## Ag2CuF8Mn [#119]
hybrid DFT (HSE06) results
computed bandgap energy: 0.80 eV

## F8GdNaPd2 [#97]
DFT (r2SCAN) results
magnitude of the Gd quadrupole coupling constant: 383 MHz
Gd NQR frequency ν_NQR (highest line): 192 MHz
electric field gradient (EFG) Vzz at fluorine nuclei: 12.7 ×10²¹ V/m²
asymmetry parameter η of the F EFG tensor: 0.30

## AgAl5Se8 [#111]
r2SCAN+rVV10 results
effective mass of conduction electrons within the a–b plane: 0.27 m_e
electron effective mass along c: 0.42 m_e

## Cd2Gd [#191]
DFT (r2SCAN) results
remark: metallic, and in good metals electrons carry most of the heat
Pugh ratio (K/G): 1.88
longitudinal sound velocity: 3.40 km/s
shear sound velocity: 1.89 km/s
mean sound speed: 2.11 km/s
ΘD: 216 K
minimum lattice thermal conductivity κ_min: 0.47 W m-1 K-1

## NaAgHfCl6 [P-31c]
r2SCAN+rVV10 results
energy above the hull (EAH): 11 meV/atom
cohesive energy: 3.94 eV per atom
ρ_calc: 3.85 g/cm³
formation enthalpy with spin-orbit coupling: -1.843 eV per atom

## CTc2 [#194]
DFT (r2SCAN) results
lightness in the CIE L*a*b* color space: 82
CIELAB red-green coordinate a*: -4
b* coordinate in CIELAB colour space: -2
CIE 1976 a,b chroma: 5

## CuGe2PtY [#119]
DFT (r2SCAN) results
volume per atom: 17.5 Å3/atom

## Ba3Ga2Ge2 [#12]
DFT (r2SCAN) results
N_5d(EF) of Ba in states/(eV·Ba atom): 0.51
N_4s(EF) of Ga in states/(eV·Ga atom): 0.069
N_4p(EF) of Ga in states/(eV·Ga atom): 0.47
N_4s(EF) of Ge in states/(eV·Ge atom): 0.021
N_4p(EF) of Ge in states/(eV·Ge atom): 0.39

## RhPd2Pt2 [R-3m]
DFT (r2SCAN) results
mean Rh Bader volume: 13.7 Å3
mean Pd Bader volume: 14.7 Å3
mean Pt Bader volume: 15.9 Å3

## CoPtV2 [#123]
DFT (r2SCAN) results
reflectance (λ = 450 nm): 62 %
reflectance (λ = 550 nm): 63 %
reflectance (λ = 633 nm): 62 %
reflectance (λ = 650 nm): 63 %

## Ni5Pt [Cmmm]
DFT (r2SCAN) results
magnetisation μ0M: 0.72 T
spin polarization of the density of states at the Fermi level: -75 %

## Fe5Si3Zr [#123]
DFT (r2SCAN) results
N_4d(EF) of Zr in states/(eV·Zr atom): 0.64
N_3d(EF) of Fe in states/(eV·Fe atom): 0.46
N_3p(EF) of Si in states/(eV·Si atom): 0.15